Calculated properties

Calculations on a (101)-oriented surface of Zr2Ni2Sb (space group No. 127) (9.6 Å slab) with DFT-HSE06 yield a vacuum work function of 3.4 eV.
Calculations on the (10-11) surface of MnSn (space group P6/mmm) (4.2 Å film) with DFT-PBEsol yield a vacuum work function of 4.2 eV.
Calculations on a (0001)-oriented surface of Ir2Rh (space group No. 164) (6.6 Å slab) with DFT-r2SCAN yield a vacuum work function of 5.4 eV.
Calculations on a (010)-oriented surface of LaRuSi2 (space group No. 11) (4.1 Å slab) with vdW-DF2 yield a vacuum work function of 3.7 eV.